Calculated properties

amorphous indium gallium zinc oxide with an atomic ratio of In:Ga:Zn = 2:1:1, In atom (bonded to 6 O; to 5 O without the defect; 2.56 Å from the defect) at interstitial H (charge +1; as a hydroxyl; nearest metals Zn at 2.5 Å, In at 2.6 Å, In at 2.7 Å, In at 2.9 Å and In at 3.2 Å) / DFT (r2SCAN) (remark: not checked against measurements; a learned potential made the glass; without the cell's charged background, about 0.2 eV higher per unit of positive charge; with the core hole its sign may differ) / initial-state In 1s binding energy relative to the average for indium in the defect-free film: 0.29 eV / change in the atom's initial-state In 1s binding energy on introducing the defect: 0.24 eV
InGaZnO4 in a low-density amorphous state at 5.24 g/cm³, In atom (bonded to 5 O and 1 H; to 6 O without the defect; 2.19 Å from the defect) at an O vacancy holding one H (charge +1; as H on metal; the missing O was bonded to 2 In and 2 Zn; nearest metals In at 2.0 Å, Zn at 2.2 Å, In at 2.2 Å, Zn at 2.3 Å and Ga at 3.4 Å) / DFT (r2SCAN) (remark: not checked against measurements; a learned potential made the glass; without the cell's charged background, about 0.2 eV higher per unit of positive charge; with the core hole its sign may differ) / initial-state In 1s binding energy relative to the average for indium in the defect-free film: -0.24 eV / change in the atom's initial-state In 1s binding energy on introducing the defect: 0.34 eV
amorphous In-Zn mixed oxide with a molar In-to-Zn ratio of 2:1, In atom (bonded to 4 O and 1 H; to 5 O without the defect; 1.88 Å from the defect) at an O vacancy holding two H (charge 0; as two H on metals; the missing O was bonded to 2 In and 2 Zn; nearest metals In at 2.1 Å, Zn at 2.2 Å, Zn at 2.3 Å, In at 2.3 Å and Zn at 3.3 Å) / DFT (r2SCAN) (remark: not checked against measurements; a learned potential made the glass; with the core hole its sign may differ) / initial-state In 1s binding energy relative to the average for indium in the defect-free film: 0.12 eV / change in the atom's initial-state In 1s binding energy on introducing the defect: 0.26 eV
amorphous In-Zn mixed oxide with a molar In-to-Zn ratio of 1:2, In atom (neighbours O at 2.03, 2.12, 2.18 and 2.24 Å; H at 1.86 Å; nearest metal Zn at 2.83 Å; 1.86 Å from the defect) at an O vacancy holding one H (charge +1; as H on metal; the missing O was bonded to 4 In; nearest metals In at 1.9 Å, In at 2.2 Å, In at 2.5 Å, Zn at 2.9 Å and In at 2.9 Å) / DFT (r2SCAN) (remark: not checked against measurements; a learned potential made the glass; without the cell's charged background, about 0.2 eV higher per unit of positive charge; with the core hole its sign may differ) / initial-state In 1s binding energy relative to the average for indium in the defect-free film: 0.35 eV / change in the atom's initial-state In 1s binding energy on introducing the defect: 0.21 eV
amorphous In-Ga-Zn oxide (In:Ga:Zn = 2:3:1), In atom (bonded to 6 O; 2.75 Å from the defect) at interstitial H (charge +1; as a hydroxyl; nearest metals In at 2.7 Å, In at 2.8 Å, In at 2.9 Å, In at 2.9 Å and In at 3.0 Å) / DFT (r2SCAN) (remark: not checked against measurements; a learned potential made the glass; without the cell's charged background, about 0.2 eV higher per unit of positive charge; with the core hole its sign may differ) / initial-state In 1s binding energy relative to the average for indium in the defect-free film: 0.14 eV / change in the atom's initial-state In 1s binding energy on introducing the defect: 0.31 eV
amorphous indium gallium zinc oxide with an atomic ratio of In:Ga:Zn = 10:1:1, In atom (bonded to 5 O; 3.47 Å from the defect) (the higher in shift of 2 such) at interstitial H (charge -1; as a hydroxyl; nearest metals Zn at 2.5 Å, In at 2.6 Å, In at 2.6 Å, In at 3.0 Å and In at 3.3 Å) / DFT (r2SCAN) (remark: not checked against measurements; a learned potential made the glass; it may ionize in a larger cell; metals trap two of the electrons, and in HSE06 such forms are almost never as stable as charge +1; without the cell's charged background, about 0.2 eV higher per unit of positive charge; with the core hole its sign may differ) / initial-state In 1s binding energy relative to the average for indium in the defect-free film: 0.22 eV / change in the atom's initial-state In 1s binding energy on introducing the defect: 0.14 eV
amorphous indium gallium zinc oxide with an atomic ratio of In:Ga:Zn = 3:1:2, In atom (bonded to 5 O; 3.77 Å from the defect) at an O vacancy (charge 0; the missing O was bonded to 2 In and 1 Ga; nearest metals In at 1.7 Å, In at 2.3 Å, Ga at 2.4 Å, Ga at 3.1 Å and Zn at 3.5 Å) / DFT (r2SCAN) (remark: not checked against measurements; a learned potential made the glass; it may ionize in a larger cell; with the core hole its sign may differ) / initial-state In 1s binding energy relative to the average for indium in the defect-free film: 0.15 eV / change in the atom's initial-state In 1s binding energy on introducing the defect: -0.03 eV
amorphous indium gallium zinc oxide with an atomic ratio of In:Ga:Zn = 1:3:2, In atom (bonded to 4 O and 1 H; to 5 O without the defect; 1.83 Å from the defect) at an O vacancy holding one H (charge -1; as H on metal; the missing O was bonded to 2 In, 1 Ga and 1 Zn; nearest metals Ga at 1.8 Å, In at 1.9 Å, Zn at 2.6 Å, In at 3.0 Å and Ga at 3.6 Å) / DFT (r2SCAN) (remark: not checked against measurements; a learned potential made the glass; it may ionize in a larger cell; metals trap two of the electrons, and in HSE06 such forms are almost never as stable as charge +1; without the cell's charged background, about 0.2 eV higher per unit of positive charge; with the core hole its sign may differ) / initial-state In 1s binding energy relative to the average for indium in the defect-free film: 0.82 eV / change in the atom's initial-state In 1s binding energy on introducing the defect: 0.50 eV
amorphous indium gallium zinc oxide with an atomic ratio of In:Ga:Zn = 5:1:3, In atom (bonded to 5 O; 3.99 Å from the defect) at an O vacancy holding one H (charge +1; as H on metal; the missing O was bonded to 2 In, 1 Ga and 1 Zn; nearest metals In at 2.0 Å, In at 2.2 Å, Zn at 2.5 Å, Ga at 2.8 Å and Zn at 3.6 Å) / DFT (r2SCAN) (remark: not checked against measurements; a learned potential made the glass; the structure isn't a minimum in HSE06; without the cell's charged background, about 0.2 eV higher per unit of positive charge; with the core hole its sign may differ) / initial-state In 1s binding energy relative to the average for indium in the defect-free film: 0.29 eV / change in the atom's initial-state In 1s binding energy on introducing the defect: 0.11 eV
amorphous In-Ga-Zn oxide (In:Ga:Zn = 5:1:6), In atom (bonded to 6 O; to 5 O without the defect; 2.49 Å from the defect) at interstitial H (charge -1; as a hydroxyl; nearest metals In at 2.5 Å, In at 2.6 Å, Zn at 2.6 Å, Zn at 2.7 Å and In at 2.9 Å) / DFT (r2SCAN) (remark: not checked against measurements; a learned potential made the glass; it may ionize in a larger cell; metals trap two of the electrons, and in HSE06 such forms are almost never as stable as charge +1; includes a lasting rearrangement of the glass; without the cell's charged background, about 0.2 eV higher per unit of positive charge; with the core hole its sign may differ) / initial-state In 1s binding energy relative to the average for indium in the defect-free film: -0.41 eV / change in the atom's initial-state In 1s binding energy on introducing the defect: -0.57 eV
amorphous indium gallium zinc oxide with an atomic ratio of In:Ga:Zn = 4:2:3, In atom (bonded to 5 O; 3.50 Å from the defect) at interstitial H (charge -1; as a hydroxyl; nearest metals Zn at 2.3 Å, Ga at 2.5 Å, Zn at 2.6 Å, In at 2.8 Å and Zn at 2.9 Å) / DFT (r2SCAN) (remark: not checked against measurements; a learned potential made the glass; it may ionize in a larger cell; metals trap two of the electrons, and in HSE06 such forms are almost never as stable as charge +1; includes a lasting rearrangement of the glass; without the cell's charged background, about 0.2 eV higher per unit of positive charge; with the core hole its sign may differ) / initial-state In 1s binding energy relative to the average for indium in the defect-free film: 0.15 eV / change in the atom's initial-state In 1s binding energy on introducing the defect: 0.14 eV
amorphous In-Ga oxide (In:Ga = 1:1), In atom (with a share of the trapped electrons; neighbours O at 2.08, 2.14, 2.17 and 2.50 Å; nearest metal Ga at 2.55 Å; 2.19 Å from the defect) at an O vacancy (charge 0; the missing O was bonded to 1 In and 2 Ga; nearest metals Ga at 1.6 Å, In at 2.2 Å, Ga at 3.1 Å, Ga at 3.7 Å and In at 3.8 Å) / DFT (r2SCAN) (remark: not checked against measurements; a learned potential made the glass; with the core hole its sign may differ) / initial-state In 1s binding energy relative to the average for indium in the defect-free film: -0.04 eV / change in the atom's initial-state In 1s binding energy on introducing the defect: 0.06 eV
In2O3 with an amorphous structure, In atom (bonded to 6 O; to 5 O without the defect; 2.55 Å from the defect) at interstitial H (charge -1; as a hydroxyl; nearest metals In at 2.4 Å, In at 2.5 Å, In at 2.6 Å, In at 2.8 Å and In at 3.1 Å) / DFT (r2SCAN) (remark: not checked against measurements; a learned potential made the glass; the structure isn't a minimum in HSE06; metals trap two of the electrons, and in HSE06 such forms are almost never as stable as charge +1; includes a lasting rearrangement of the glass; without the cell's charged background, about 0.2 eV higher per unit of positive charge; with the core hole its sign may differ) / initial-state In 1s binding energy relative to the average for indium in the defect-free film: 0.15 eV / change in the atom's initial-state In 1s binding energy on introducing the defect: 0.18 eV
amorphous In-Ga-Zn oxide (In:Ga:Zn = 1:2:1), In atom (bonded to 5 O; to 6 O without the defect; 3.94 Å from the defect) at an O vacancy holding one H (charge -1; as H on metal; the missing O was bonded to 1 In, 2 Ga and 1 Zn; nearest metals Zn at 1.8 Å, In at 2.2 Å, Ga at 2.4 Å, Ga at 3.1 Å and Zn at 3.4 Å) / DFT (r2SCAN) (remark: not checked against measurements; a learned potential made the glass; it may ionize in a larger cell; metals trap two of the electrons, and in HSE06 such forms are almost never as stable as charge +1; without the cell's charged background, about 0.2 eV higher per unit of positive charge; with the core hole its sign may differ) / initial-state In 1s binding energy relative to the average for indium in the defect-free film: 0.18 eV / change in the atom's initial-state In 1s binding energy on introducing the defect: 0.28 eV
amorphous In-Ga-Zn oxide (In:Ga:Zn = 1:1:4), In atom (bonded to 5 O; to 6 O without the defect; 2.59 Å from the defect) at interstitial H (charge +1; as a hydroxyl; nearest metals Ga at 2.4 Å, Zn at 2.6 Å, In at 2.6 Å, Ga at 3.1 Å and Ga at 3.5 Å) / DFT (r2SCAN) (remark: not checked against measurements; a learned potential made the glass; without the cell's charged background, about 0.2 eV higher per unit of positive charge; with the core hole its sign may differ) / initial-state In 1s binding energy relative to the average for indium in the defect-free film: 0.49 eV / change in the atom's initial-state In 1s binding energy on introducing the defect: 0.47 eV
amorphous In-Ga oxide (In:Ga = 3:1), In atom (bonded to 6 O; 2.97 Å from the defect) at interstitial H (charge -1; as H on metal; nearest metals In at 1.8 Å, In at 2.0 Å, Ga at 2.8 Å, In at 3.0 Å and Ga at 3.1 Å) / DFT (r2SCAN) (remark: not checked against measurements; a learned potential made the glass; usually not the lowest form at this charge; without the cell's charged background, about 0.2 eV higher per unit of positive charge; with the core hole its sign may differ) / initial-state In 1s binding energy relative to the average for indium in the defect-free film: 0.03 eV / change in the atom's initial-state In 1s binding energy on introducing the defect: 0.16 eV
amorphous indium gallium zinc oxide with an atomic ratio of In:Ga:Zn = 2:2:1, In atom (bonded to 6 O; 3.34 Å from the defect) at interstitial H (charge +1; as a hydroxyl; nearest metals Zn at 2.5 Å, Zn at 2.6 Å, Ga at 2.7 Å, In at 2.7 Å and In at 2.9 Å) / DFT (r2SCAN) (remark: not checked against measurements; a learned potential made the glass; without the cell's charged background, about 0.2 eV higher per unit of positive charge; with the core hole its sign may differ) / initial-state In 1s binding energy relative to the average for indium in the defect-free film: -0.32 eV / change in the atom's initial-state In 1s binding energy on introducing the defect: 0.24 eV
amorphous indium gallium zinc oxide with an atomic ratio of In:Ga:Zn = 2:1:2, In atom (bonded to 4 O; 3.46 Å from the defect) at an O vacancy holding one H (charge +1; as H on metal; the missing O was bonded to 1 In, 1 Ga and 1 Zn; nearest metals Ga at 1.8 Å, Zn at 1.9 Å, In at 2.2 Å, In at 3.5 Å and Ga at 3.5 Å) / DFT (r2SCAN) (remark: not checked against measurements; a learned potential made the glass; without the cell's charged background, about 0.2 eV higher per unit of positive charge; with the core hole its sign may differ) / initial-state In 1s binding energy relative to the average for indium in the defect-free film: 0.00 eV / change in the atom's initial-state In 1s binding energy on introducing the defect: 0.07 eV
amorphous indium gallium zinc oxide with an atomic ratio of In:Ga:Zn = 3:2:1, In atom (bonded to 5 O; 2.34 Å from the defect) at an O vacancy (charge +2; the missing O was bonded to 2 In and 1 Zn; nearest metals In at 2.3 Å, In at 2.6 Å, Zn at 2.8 Å, Ga at 2.9 Å and Ga at 3.4 Å) / DFT (r2SCAN) (remark: not checked against measurements; a learned potential made the glass; without the cell's charged background, about 0.2 eV higher per unit of positive charge; with the core hole its sign may differ) / initial-state In 1s binding energy relative to the average for indium in the defect-free film: 0.92 eV / change in the atom's initial-state In 1s binding energy on introducing the defect: 0.42 eV
amorphous indium gallium zinc oxide with an atomic ratio of In:Ga:Zn = 4:1:1, In atom (bonded to 6 O; 3.99 Å from the defect) at an O vacancy holding one H (charge +1; as H on metal; the missing O was bonded to 3 In and 1 Zn; nearest metals In at 2.0 Å, In at 2.2 Å, Zn at 2.3 Å, In at 2.4 Å and Zn at 3.2 Å) / DFT (r2SCAN) (remark: not checked against measurements; a learned potential made the glass; without the cell's charged background, about 0.2 eV higher per unit of positive charge; with the core hole its sign may differ) / initial-state In 1s binding energy relative to the average for indium in the defect-free film: -0.06 eV / change in the atom's initial-state In 1s binding energy on introducing the defect: 0.09 eV
amorphous indium gallium zinc oxide with an atomic ratio of In:Ga:Zn = 3:1:1, In atom (with a share of the trapped electrons; neighbours O at 2.17, 2.19, 2.22 and 2.28 Å; nearest metal In at 2.80 Å; 1.95 Å from the defect) at an O vacancy (charge 0; the missing O was bonded to 3 In; nearest metals In at 1.7 Å, In at 2.0 Å, In at 2.6 Å, Zn at 3.3 Å and In at 3.6 Å) / DFT (r2SCAN) (remark: not checked against measurements; a learned potential made the glass; with the core hole its sign may differ) / initial-state In 1s binding energy relative to the average for indium in the defect-free film: 0.30 eV / change in the atom's initial-state In 1s binding energy on introducing the defect: 0.21 eV